Simulation summary

[DFT-r2SCAN] Lu2Co12P7 (P-6, hexagonal): calculated band gap = 0.00 eV